* indium phosphide, sulfur–vacancy complex (S(P)–V(P)), charge +1, spin 1/2, about C1 symmetry, nucleus: P with 4 In at 2.54 to 2.58 Å, 6.43 Å from the atom with the most spin: PBEsol on HSE06 geometries (remark: this charge is never the stable one) net spin on the atom (in its Voronoi cell) 0.049 electrons
* elementary step MoBr2(ads) + H(ads) → MoBr(ads) + HBr(ads) on tetragonal MoSi2(110) (Mo/Si termination): harmonic transition-state theory on rev-vdW-DF2 (remark: this method missed its lab check on barriers; no saddle, and the path may rise further) log10 of the forward rate constant in s⁻¹ (200 °C, per site at unit coverages) -7.7, log10 of the forward rate constant in s⁻¹ (300 °C, per site at unit coverages) -4.0, log10 of the forward rate constant in s⁻¹ (400 °C, per site at unit coverages) -1.4, log10 of the backward rate constant in s⁻¹ (300 °C, per site at unit coverages) 11.9
* inward hopping of S atoms at the stepped (321) facet of Mo, 1.8 S atoms/nm², from the most stable surface site to the most stable site 2.15–4.3 Å below the surface: rev-vdW-DF2 + harmonic transition-state theory (remark: not checked against measurements; rough, as the saddle is mainly a motion of other atoms; the saddle leads to a state with a displaced host atom) log10 of the rate constant in s⁻¹ (200 °C) -57.6, log10 of the rate constant in s⁻¹ (300 °C) -45.4, log10 of the rate constant in s⁻¹ (400 °C) -36.8
* Br/Si(100)-(2×1) (two Br per dimer, one on each atom), one impact of a neutral 50 eV Ar atom, incident at 30° from the normal, on a line that passes 1.73 Å from Br 2.1 Å above the top and 1.54 Å from Si 1.2 Å below the top, slab at 0 K, at the moment of the greatest force on the projectile: PBEsol on r2SCAN geometries (remark: not checked against measurements; one trajectory, not a mean) potential energy (relative to the slab at rest and the projectile far away) 21.97 eV
* amorphous In-Ga-O with In:Ga = 2:1, In atom (bonded to 5 O; 2.77 Å from the defect) at interstitial H (charge +1; as a hydroxyl; nearest metals Ga at 2.2 Å, Ga at 2.5 Å, In at 2.7 Å, In at 2.8 Å and Ga at 2.8 Å): HSE06 on r2SCAN geometries (remark: such values missed their lab check, which had only other elements; a learned potential made the glass; the sign means little, as η is near 1) quadrupole coupling C_Q of ¹¹⁵In -212 MHz
* bare Ir(111), surface Ir atom (bonded to 9 Ir, and to Cl of the adsorbate; 0.1 Å above the adsorbate-free surface's top heavy atom; one of 4 alike) beside intact adsorbed WCl6, coverage 0.98 per nm²: PBEsol ΔSCF on r2SCAN+rVV10 geometries (remark: its lab check passed, but had no case like this; at best metastable, as a reacted form is lower) core-level Ir 4f7/2 binding energy (from the Fermi level, calibrated to one measured line) 60.61 eV, core-level Ir 4f7/2 binding-energy shift (relative to the substrate's own line) -0.19 eV
* HCOOH(ads) → HCOO(ads) + H(ads) on chd-precovered (1.9 nm⁻²) Ru(0001), 1.59 nm² cell, chd: 1,3-cyclohexadiene: harmonic transition-state theory on rev-vdW-DF2 (remark: this method missed its lab check on clean surfaces' barriers; any barrier to entering the layer is left out) log10 of the reaction probability per collision from the gas (300 °C, if the layer doesn't block it) 0.0
* otherwise Cl-terminated Ge(001)-(2×1), reaction I* + H* → HI(g) (recombinative desorption) at the two atoms of one dimer (Ge-I and Sn-H), 2.56 nm² supercell: HSE06-D3(BJ)//r2SCAN+rVV10 (remark: r2SCAN+rVV10 missed its lab check on barriers) activation barrier 1.21 eV, reverse barrier (from the adsorbed products) 0.20 eV, overall barrier (largest rise from any state to a later one, desorption included) 1.91 eV
* diplatinum silicide [I4/mmm], freestanding 1.43-nm-thick (112)-oriented thin film, conduction along [11-1] at 300 K, 7 atomic planes thick: PBEsol on rescaled r2SCAN geometries (remark: not checked against measurements) ballistic conductance per width (Fermi level shifted by -0.2 eV) 9.91 G₀/nm, ballistic conductance per width (Fermi level shifted by -0.1 eV) 10.1 G₀/nm, ballistic conductance per width (Fermi level shifted by +0.1 eV) 11.7 G₀/nm, ballistic conductance per width (Fermi level shifted by +0.2 eV) 12.5 G₀/nm
* N-on-O substitution close to the Al2O3/GaN(0001) heterointerface, 1.1 Å into the amorphous Al2O3 from interface 1, the Ga face, (0001), of GaN against Al2O3, at a site bonded to 2 Al + 1 Ga, Fermi level at the VBM of GaN, against N2 molecules and O2 molecules: r2SCAN meta-GGA (remark: one site in one model; not checked against measurements) formation energy (charge 0) 4.58 eV, formation energy (charge -1) 5.67 eV
* clean Al(111) surface, Si atom (in SiH3; bonded to 3 H, and to Al of the surface) of the adsorbed product of the step SiH4 → SiH3* + H*, surface concentration Γ = 0.91 nm⁻²: PBEsol ΔSCF on r2SCAN+rVV10 geometries (remark: its lab check passed, but had no case like this; the product may have lower forms) core-level Si 2p3/2 binding energy (from the Fermi level, calibrated to one measured line) 99.33 eV
* polar orthorhombic hafnium oxide [Pca2_1], fluorine–lanthanum complex (F(O)–La(Hf)), charge -1, spin 1/2, on the O site with 3 Hf at a mean 2.10 Å, about C1 symmetry, nucleus: O with 3 Hf at 2.08 to 2.17 Å and 1 La at 2.77 Å, 2.17 Å from the atom with the most spin: DD-PBE0 on HSE06 geometries (remark: this charge is never the stable one; the electron may be partly the host's own) isotropic ¹⁷O hyperfine coupling a -12.5 MHz, axial ¹⁷O hyperfine coupling b (A∥ = a + 2b) -5.62 MHz, quadrupole coupling eQVzz/h of ¹⁷O 1.55 MHz, net spin on the atom (in its Voronoi cell) 0.071 electrons
* SiO2(101) (α-cristobalite, 4.9 single silanols/nm²), band of the O-H stretch of OH bonded to Hf (one mode per cell) at the reacting site after the step O-Hf(OMe)3* + H2O → O-Hf(OH)(OMe)2* + MeOH (earlier: Hf(OMe)4 monomer binds at O-H and loses OMe as MeOH), 1.6 nm² surface cell: DFT (PBEsol) (remark: not checked against measurements; the product may have lower forms; rough, from few k-points) infrared intensity (per cell, summed over both in-plane directions) 40 km/mol
* a-InGaZnO (In:Ga:Zn = 3:1:1), O atom (bonded to 2 In, 1 Ga and 1 Zn at 1.98 to 2.23 Å), defect-free, melt-quenched sample 7: HSE06 on r2SCAN geometries (remark: such values missed their lab check; a learned potential made the glass) quadrupole coupling C_Q of ¹⁷O -3.71 MHz
* alpha-alumina, zinc–vacancy complex (Zn(Al)–V(Al)), charge -2, spin 1, about C1 symmetry, nucleus: Al with 6 O at 1.83 to 1.96 Å, 4.66 Å from the atom with the most spin: HSE06 hybrid DFT (remark: the isotropic part lacks core polarization) isotropic ²⁷Al hyperfine coupling a -10.2 MHz, axial ²⁷Al hyperfine coupling b (A∥ = a + 2b) 0.66 MHz
* the gas-phase dissociation BCl2(hfac) → BCl(hfac) + Cl, hfac: hexafluoroacetylacetonato: PBE0-D3(BJ)//ωB97X-D3(BJ) (remark: not checked against measurements) bond dissociation energy at 0 K 2.54 eV
* BN [F-43m], Rh on B's site, with the pure elements as reservoirs: HSE06 hybrid DFT (remark: a hybrid suits this metal reservoir poorly; not checked against measurements) formation energy with Fermi level in mid gap 10.93 eV, most stable charge with Fermi level in mid gap 0.00 e, formation energy with Fermi level at valence band top (charge +2) 7.47 eV, formation energy with Fermi level at valence band top (charge +1) 8.60 eV, formation energy with Fermi level at valence band top (charge 0) 10.93 eV, formation energy with Fermi level at valence band top (charge -1) 14.27 eV
* reaction Co(acac)2(g) + 2 SiHCl3(g) + 3 H2(g) → CoSi2(s) + 2 CH3CCC(CH3)O(g) + 6 HCl(g) + 2 H2O(g), acac: acetylacetonate: ωB97M-V with measured sublimation enthalpies and rev-vdW-DF2's formation energy of the solid (remark: this method missed its lab check) reaction enthalpy at 298 K 6.73 eV
* clean TiN(100), F atom (bonded to Ti of the surface; one of 3 alike) of reacted ClF3 (split into Cl (on Ti) and 3 × F (on Ti)), surface concentration Γ = 0.86 nm⁻²: PBEsol ΔSCF on r2SCAN+rVV10 geometries (remark: not checked against measurements; other products may be lower) core-level F 1s binding-energy shift (relative to F bonded to Cl in gaseous ClF3, a mean over 3 such atoms, after adding the adsorbate-free surface's work function) -6.38 eV
* amorphous InGaZnO4 with a surface OH density of 6.9 nm⁻², band of the C-C stretch of CH3 bonded to C (mixed with the rock of CH3 bonded to C; antisymmetric N-C stretch of CH2 bonded to C and N; the higher in wavenumber of 2 such; one mode per cell) at the reacting site before the step O-H* + O-SiH2(NEt2)* → (O)2SiH2* + HNEt2 (earlier: SiH2(NEt2)2 binds at O-H and loses NEt2 as HNEt2), 1.2 nm² surface cell: DFT (PBEsol) (remark: such values missed their lab check in r2SCAN+rVV10; one small patch, and a learned potential made the glass) harmonic wavenumber 1053 cm-1
* zinc-blende BP [F-43m], Sc on B's site: r2SCAN meta-GGA unpaired electrons (charge +2) 0.0, unpaired electrons (charge +1) 1, unpaired electrons (charge 0) 0.0, local moment on the Sc atom (charge +1, in its PAW sphere) 0.07 μB
* H at an interstitial site near the interface between (0001)-oriented 4H-SiC and its Al2O3 overlayer, 2.4 Å into the amorphous Al2O3 from interface 2, the C face, (000-1), of 4H-SiC against Al2O3, bonded to 1 O at charge +1, bonded to 2 Al at charge -1: HSE06 hybrid DFT (remark: one site in one model; the H stays a proton, with its electrons on the stack's own atoms; this method missed its lab check) isotropic Al-27 hyperfine coupling of the atom with the most spin (charge state 0) 422.3 MHz
* beta-gallium oxide, iridium substituting for gallium, charge +1, spin 1/2, on the Ga site with 6 O at a mean 2.00 Å, about Cs symmetry, nucleus: Ir with 6 O at 1.95 to 2.04 Å, part of the defect and with the most spin: DD-PBE0 on HSE06 geometries net spin on the atom (in its Voronoi cell) 0.718 electrons
* amorphous In-Ga-Zn oxide (In:Ga:Zn = 3:2:1), Ga atom (bonded to 4 O; 3.77 Å from the defect) at an O vacancy holding one H (charge +1; as H on metal; the missing O was bonded to 1 In, 1 Ga and 1 Zn; nearest metals Ga at 1.8 Å, Zn at 1.9 Å, In at 2.3 Å, Ga at 3.2 Å and Ga at 3.5 Å): HSE06 on r2SCAN geometries (remark: such values missed their lab check; a learned potential made the glass) quadrupole coupling C_Q of ⁷¹Ga -19.0 MHz